Simulation summary

Neutral Li in an interstitial position (Li_i) in KMgH9C2O10 (space group P-1) (46-atom cell) was studied in HSE06, where its largest shift of a host atom equals 0.933 Å.
Within r2SCAN, neutral He in an interstitial position (He_i) in HfAuAl (space group P31m) (27-atom cell) is found to have a largest shift of a host atom of 0.360 Å.
Within r2SCAN, a neutral Ar interstitial in K2Cd3SnP4 (space group P1) (30-atom cell) is found to have a largest shift of a host atom of 0.645 Å.
Within r2SCAN, neutral Ar in an interstitial position (Ar_i) in Y10Ga3Bi3 (space group P-62m) (32-atom cell) is found to have a largest shift of a host atom of 0.338 Å.
A neutral F interstitial in InGaAlSb3 (space group P3m1) (36-atom cell) was studied in r2SCAN, where its largest shift of a host atom equals 0.651 Å.
Within r2SCAN, the neutral Sb vacancy (VSb) (site 2 of 2) in BaSb (space group P-62m) (36-atom cell) is found to have a largest shift of a host atom of 0.593 Å.
A neutral H interstitial in InCdGaF6 (space group P312) (27-atom cell) was studied in r2SCAN, where its largest shift of a host atom equals 0.868 Å.
Within HSE06, the neutral O vacancy (Vac_O) (3-fold site) in BiVO4 (bismuth orthovanadate) (space group Pnna) (48-atom cell) is found to have a largest shift of a host atom of 0.482 Å.
A neutral S interstitial in MgHgS2 (space group I-42d) (40-atom cell) was studied in r2SCAN, where its largest shift of a host atom equals 1.051 Å.
A neutral B interstitial in LaRhSn3 (space group I4mm) (25-atom cell) was studied in r2SCAN, where its largest shift of a host atom equals 0.745 Å.
Neutral Li in an interstitial position (Li_i) in α-osmium tetraphosphide (30-atom cell) was studied in r2SCAN, where its largest shift of a host atom equals 0.263 Å.
Within r2SCAN, the neutral O vacancy (Vac_O) (site 1 of 5) in ZnTe2V2O10 (space group P-1) (30-atom cell) is found to have a largest shift of a host atom of 0.298 Å.
Neutral C in an interstitial position (C_i) in RuCu5 (space group C2/m) (30-atom cell) was studied in r2SCAN, where its largest shift of a host atom equals 0.167 Å.
A neutral Sr interstitial (Sr_i) in Sr2Ga2Ge (space group C2/m) (30-atom cell) was studied in r2SCAN, where its largest shift of a host atom equals 0.679 Å.
Within r2SCAN, neutral N in an interstitial position (N_i) in Ta4W3Ru (space group Pmmm) (32-atom cell) is found to have a largest shift of a host atom of 0.306 Å.
Within r2SCAN, a neutral O interstitial (O_i) in Ti6Sn2O (space group P-3m1) (27-atom cell) is found to have a largest shift of a host atom of 0.292 Å.
A neutral Au interstitial (Au_i) in Ba2SrAu (space group P4/mmm) (32-atom cell) was studied in r2SCAN, where its largest shift of a host atom equals 0.138 Å.
A neutral Ti interstitial (Ti_i) in HfTiN (space group P3m1) (27-atom cell) was studied in r2SCAN, where its largest shift of a host atom equals 0.415 Å.
A neutral H interstitial in In5AsSb4 (space group Cm) (30-atom cell) was studied in r2SCAN, where its largest shift of a host atom equals 0.539 Å.
A neutral Mn interstitial (Mn_i) in MgMnTeO6 (space group P312) (27-atom cell) was studied in r2SCAN (remark: not the ground state), where its largest shift of a host atom equals 2.089 Å.
A neutral Hf interstitial (Hf_i) in HfSnS4 (space group C2/m) (36-atom cell) was studied in r2SCAN+D3(BJ), where its largest shift of a host atom equals 0.254 Å.
A neutral C interstitial in Ti2CGe (space group R-3m) (28-atom cell) was studied in r2SCAN, where its largest shift of a host atom equals 0.187 Å.
Neutral Ga on the Hf site (GaHf) (14-fold site) in Hf6CuGa2 (space group P-62m) (27-atom cell) was studied in r2SCAN, where its largest shift of a host atom equals 0.130 Å.
Neutral O in an interstitial position (O_i) in In6GaN7 (space group Imm2) (28-atom cell) was studied in r2SCAN, where its largest shift of a host atom equals 0.634 Å.